Computed values

| crystal | system | method | remark | quadrupole coupling C_Q of ⁷¹Ga [MHz] |
|---|---|---|---|---|
| low-density non-crystalline InGaZnO4 (mass density 5.53 g/cm³) | Ga atom (bonded to 4 O at 1.81 to 1.91 Å), no defects, quench #5 | r2SCAN with semicore states | such values missed their lab check; a learned potential made the glass | 18.0 |